[GGA-PBEsol] CsGeBr3 in Pnma: lowest optical phonon at the zone centre (negative if imaginary) = -34.12 cm⁻¹
[GGA-PBEsol] KNa2BiO4 in I-42m: lowest optical phonon at the zone centre (negative if imaginary) = 104.1 cm⁻¹, mean electronic relative permittivity = 3.388, long-wavelength refractive index (mean over directions) = 1.841
[r²SCAN+D3(BJ)] Cu2SnBr6 in R-3, at a pressure of 4 GPa: lowest optical phonon at the zone centre (negative if imaginary) = 34.42 cm⁻¹
[SevenNet-0 (machine-learned potential)] Ba2ScBiO6 in R-3, biaxially strained by -2% in the (0001) plane: lowest optical phonon at the zone centre (negative if imaginary) = -48.65 cm⁻¹
[GGA-PBEsol] germanium carbide (GeC) in R-3m: lowest optical phonon at the zone centre (negative if imaginary) = 130.9 cm⁻¹, mean lattice thermal conductivity at 300 K = 142.5 W/(m K), lattice thermal conductivity across the c axis at 300 K = 150.6 W/(m K), lattice thermal conductivity along the c axis at 300 K = 126.4 W/(m K), mean lattice thermal conductivity at 300 K with a single isotope of each element = 217.0 W/(m K)
[GGA-PBEsol] TiSiCSn in R3m: lowest optical phonon at the zone centre (negative if imaginary) = 54.73 cm⁻¹
[r²SCAN] YIr2Zn in R3m: lowest optical phonon at the zone centre (negative if imaginary) = 87.17 cm⁻¹
[HSE] PtCoSi in F-43m: lowest optical phonon at the zone centre (negative if imaginary) = 251.0 cm⁻¹
[HISS] BaSrCa2P2O in I4mm, under uniaxial strain of -0.5% in the [001] direction: lowest optical phonon at the zone centre (negative if imaginary) = 84.68 cm⁻¹
[HSE] Lu2CS in P6_3/mmc: lowest optical phonon at the zone centre (negative if imaginary) = 49.92 cm⁻¹
[PET-OMAD-S (machine-learned potential)] ZrW2Si2 in P4/mbm: lowest optical phonon at the zone centre (negative if imaginary) = -63.36 cm⁻¹
[PET-OMAD-S (machine-learned potential)] Li2CdSiSe4 in I-42m: lowest optical phonon at the zone centre (negative if imaginary) = 54.32 cm⁻¹
[r²SCAN+D3(BJ)] 1T-vanadium(IV) selenide in P-3m1, biaxially strained by +0.8% in the (0001) plane: lowest optical phonon at the zone centre (negative if imaginary) = 120.8 cm⁻¹
[HSE] HfNb5 in Cmmm, at a pressure of 7.5 GPa: lowest optical phonon at the zone centre (negative if imaginary) = 83.35 cm⁻¹
[r²SCAN] silver thioaluminate (AgAlS2) in P4_2/m, fixed AgAlSe2 cell: lowest optical phonon at the zone centre (negative if imaginary) = 44.65 cm⁻¹
[GGA-PBEsol] zinc monoxide (ZnO), +3% shear deformation between [0001] and [11-20]: lowest optical phonon at the zone centre (negative if imaginary) = 93.36 cm⁻¹, mean lattice thermal conductivity at 300 K = 46.54 W/(m K), lattice thermal conductivity across the c axis at 300 K = 44.49 W/(m K), lattice thermal conductivity along the c axis at 300 K = 50.63 W/(m K), mean lattice thermal conductivity at 300 K with a single isotope of each element = 51.71 W/(m K) [expt.: unstrained ZnO (P63mc): thermal conductivity = 54 W/(m K) (single crystal, along c, 300 K); unstrained ZnO (wurtzite, P63mc): thermal conductivity = 60 W/(m K) (300 K), thermal conductivity = 60 W/(m K) (in the basal plane)]
[r²SCAN+D4] La4O4TeS in Cmmm: lowest optical phonon at the zone centre (negative if imaginary) = 53.60 cm⁻¹, mean electronic relative permittivity = 5.668, long-wavelength refractive index (mean over directions) = 2.381
[EAM (force field)] ZrNiCuAl in F-43m, biaxially strained by -0.75% in the (001) plane: lowest optical phonon at the zone centre (negative if imaginary) = 160.2 cm⁻¹
[r²SCAN] PdAl2 in Fm-3m, +4.5% shear strain between [110] and [001]: lowest optical phonon at the zone centre (negative if imaginary) = 233.8 cm⁻¹
[PET-OMat-S+D3(BJ) (machine-learned potential)] BeCd3Se2Te2 in Pmm2, on the lattice of BeHg3Se2Te2: lowest optical phonon at the zone centre (negative if imaginary) = 25.44 cm⁻¹
[GGA-PBEsol] epsilon1-tricopper germanide: lowest optical phonon at the zone centre (negative if imaginary) = 104.7 cm⁻¹
[r²SCAN] InHCl in I4/mmm: lowest optical phonon at the zone centre (negative if imaginary) = 26.09 cm⁻¹
[r²SCAN] Cs2H2S in C2/c: lowest optical phonon at the zone centre (negative if imaginary) = 31.67 cm⁻¹, mean electronic relative permittivity = 3.428, long-wavelength refractive index (mean over directions) = 1.852
[optB88-vdW] Cd2SnGeP4 in I-4: lowest optical phonon at the zone centre (negative if imaginary) = 55.83 cm⁻¹